Calculated properties

With transition-state theory on HSE06-D3(BJ)//r2SCAN+rVV10 with a ωB97M-V cluster correction, we obtain for the reaction O-H* + Si2Cl6 → O-Si(SiCl3)Cl2* + HCl (first ligand exchange; SiCl3 = trichlorosilyl) on Si(100)-(2×1) with one Si–OH and one Si–H on every dimer (same-side OH ordering along the row) (periodic cell with a 1.18 nm² cross section) (remark: r2SCAN+rVV10 missed its lab check on barriers; a higher saddle may lie on the way; a lower path may exist) a log10 of the rate of crossing the barrier in s⁻¹ (from the gas at 1 Torr, per free site, 100 °C) of 1.6, a log10 of the rate of crossing the barrier in s⁻¹ (from the gas at 1 Torr, per free site, 200 °C) of 1.0, a log10 of the rate of crossing the barrier in s⁻¹ (from the gas at 1 Torr, per free site, 300 °C) of 0.7, a log10 of the rate of crossing the barrier in s⁻¹ (from the gas at 1 Torr, per free site, 400 °C) of 0.5, a log10 of the rate constant of crossing the barrier in s⁻¹ (from the adsorbed state, 100 °C) of 5.1 and a log10 of the rate constant of crossing the barrier in s⁻¹ (from the adsorbed state, 200 °C) of 6.6.

With transition-state theory on ωB97M-V//r2SCAN+rVV10, we obtain for the reaction O-SiH2I* + H2O → O-SiH2(OH)* + HI (co-reactant's ligand exchange; following O-H* + SiH2I2 → O-SiH2I* + HI; the grafted Si is bonded to one O of the surface) on α-cristobalite SiO2(101) with 4.9 single silanols per nm² (1.63 nm² cell) (remark: r2SCAN+rVV10 missed its lab check on barriers) a log10 of the rate of crossing the barrier in s⁻¹ (from the gas at 1 Torr, per free site, 100 °C) of 0.8, a log10 of the rate of crossing the barrier in s⁻¹ (from the gas at 1 Torr, per free site, 200 °C) of 0.8, a log10 of the rate of crossing the barrier in s⁻¹ (from the gas at 1 Torr, per free site, 300 °C) of 0.8, a log10 of the rate of crossing the barrier in s⁻¹ (from the gas at 1 Torr, per free site, 400 °C) of 0.8, a log10 of the rate constant of crossing the barrier in s⁻¹ (from the adsorbed state, 100 °C) of 3.7 and a log10 of the rate constant of crossing the barrier in s⁻¹ (from the adsorbed state, 200 °C) of 5.4.

With transition-state theory on HSE06-D3(BJ)//r2SCAN+rVV10, we obtain for the etch step (*Ge)SiH2(OH) + HF(g) → *GeH + SiH2F(OH)(g) (HF breaking the last Si-Ge back bond) on (111) surface of germanium with every outermost atom terminated by a single hydrogen atom (periodic slab with a lateral area of 1.25 nm²) (remark: r2SCAN+rVV10 missed its lab check on barriers) a log10 of the rate of crossing the barrier in s⁻¹ (from the gas at 1 Torr, per free site, 25 °C) of -17.7, a log10 of the rate of crossing the barrier in s⁻¹ (from the gas at 1 Torr, per free site, 250 °C) of -9.1, a log10 of the rate of crossing the barrier in s⁻¹ (from the gas at 1 Torr, per free site, 600 °C) of -4.4, a log10 of the rate constant of crossing the barrier in s⁻¹ (from the adsorbed state, 25 °C) of -14.0, a log10 of the rate constant of crossing the barrier in s⁻¹ (from the adsorbed state, 250 °C) of -2.9 and a log10 of the rate constant of crossing the barrier in s⁻¹ (from the adsorbed state, 600 °C) of 3.0.

With transition-state theory on r2SCAN+rVV10, we obtain for the reaction N2H4 → NHNH2* + H* (dissociative adsorption) on clean (110) surface of InAs (1.57 nm² slab cell) (remark: this method missed its lab check on barriers) a log10 of the rate of crossing the barrier in s⁻¹ (from the gas at 1 Torr, per free site, 300 °C) of -4.2, a log10 of the rate of crossing the barrier in s⁻¹ (from the gas at 1 Torr, per free site, 400 °C) of -3.4, a log10 of the rate constant of crossing the barrier in s⁻¹ (from the adsorbed state, 100 °C) of -11.9, a log10 of the rate constant of crossing the barrier in s⁻¹ (from the adsorbed state, 200 °C) of -6.9, a log10 of the rate constant of crossing the barrier in s⁻¹ (from the adsorbed state, 300 °C) of -3.7 and a log10 of the rate constant of crossing the barrier in s⁻¹ (from the adsorbed state, 400 °C) of -1.3.

Calculations on the ligand transfer F* + SOCl2 → Cl* + SOFCl, which hands Cl to a top Si atom (originally bonded to 3 N and 1 F) on β-Si3N4(0001) at a coverage of 6.0 F nm⁻² plus 6.0 NH nm⁻² (lateral cell area of 1.50 nm²) with transition-state theory on rev-vdW-DF2//r2SCAN+rVV10 (remark: r2SCAN+rVV10 missed its lab check on barriers; a lower path may exist) yield a log10 of the rate of crossing the barrier in s⁻¹ (from the gas at 1 Torr, per free site, 150 °C) of -26.7, a log10 of the rate of crossing the barrier in s⁻¹ (from the gas at 1 Torr, per free site, 250 °C) of -21.5, a log10 of the rate of crossing the barrier in s⁻¹ (from the gas at 1 Torr, per free site, 350 °C) of -17.9, a log10 of the rate constant of crossing the barrier in s⁻¹ (from the adsorbed state, 150 °C) of -19.0, a log10 of the rate constant of crossing the barrier in s⁻¹ (from the adsorbed state, 250 °C) of -13.1 and a log10 of the rate constant of crossing the barrier in s⁻¹ (from the adsorbed state, 350 °C) of -9.0.

With transition-state theory on rev-vdW-DF2//r2SCAN+rVV10, we obtain for the etch step CHF3(g) → CF2 (near the surface, with no covalent bond to it) + F (on 2 Ga) + H (on 1 O) (CHF3 breaking its C-F bond) on clean (010)-oriented β-Ga2O3 surface (periodic slab with a lateral area of 1.37 nm²) (remark: not checked against measurements; other bonds change too; the surface is metastable, as it has a lower form) a log10 of the rate of crossing the barrier in s⁻¹ (from the gas at 1 Torr, per free site, 25 °C) of -0.8, a log10 of the rate of crossing the barrier in s⁻¹ (from the gas at 1 Torr, per free site, 250 °C) of 0.2, a log10 of the rate of crossing the barrier in s⁻¹ (from the gas at 1 Torr, per free site, 600 °C) of 1.1, a log10 of the rate constant of crossing the barrier in s⁻¹ (from the adsorbed state, 25 °C) of 2.4, a log10 of the rate constant of crossing the barrier in s⁻¹ (from the adsorbed state, 250 °C) of 6.8 and a log10 of the rate constant of crossing the barrier in s⁻¹ (from the adsorbed state, 600 °C) of 9.1.

With transition-state theory on HSE06-D3(BJ)//r2SCAN+rVV10, we obtain for the ligand transfer F* + CH3COOH → CH3COO* + HF, which hands CH3COO to a top Zr atom (originally bonded to 6 F) on (100) crystal plane of beta-phase ZrF4, as a surface (lateral cell area of 1.54 nm²) (remark: r2SCAN+rVV10 missed its lab check on barriers; a lower path may exist; the products lie above the transition state) a log10 of the rate of crossing the barrier in s⁻¹ (from the gas at 1 Torr, per free site, 350 °C) of 2.1, a log10 of the rate constant of crossing the barrier in s⁻¹ (from the adsorbed state, 150 °C) of -2.2, a log10 of the rate constant of crossing the barrier in s⁻¹ (from the adsorbed state, 250 °C) of 0.7 and a log10 of the rate constant of crossing the barrier in s⁻¹ (from the adsorbed state, 350 °C) of 2.6.

Calculations on the reaction O-Ti(NMe2)3* + H2O → O-Ti(NMe2)2(OH)* + HNMe2 (co-reactant's ligand exchange; following O-H* + Ti(NMe2)4 → O-Ti(NMe2)3* + HNMe2; the grafted Ti is bonded to two O of the surface) on hydroxylated monoclinic ZrO2(-111), with 4.5 bridging OH per nm² (periodic cell with a 1.33 nm² cross section) with transition-state theory on r2SCAN+rVV10 (remark: this method missed its lab check on barriers; a higher saddle may lie on the way; a lower path may exist; the barrier may be largely the molecule's release from another site) yield a log10 of the rate of crossing the barrier in s⁻¹ (from the gas at 1 Torr, per free site, 300 °C) of -0.1, a log10 of the rate of crossing the barrier in s⁻¹ (from the gas at 1 Torr, per free site, 400 °C) of 0.1, a log10 of the rate constant of crossing the barrier in s⁻¹ (from the adsorbed state, 100 °C) of -5.2, a log10 of the rate constant of crossing the barrier in s⁻¹ (from the adsorbed state, 200 °C) of -1.5, a log10 of the rate constant of crossing the barrier in s⁻¹ (from the adsorbed state, 300 °C) of 0.9 and a log10 of the rate constant of crossing the barrier in s⁻¹ (from the adsorbed state, 400 °C) of 2.7.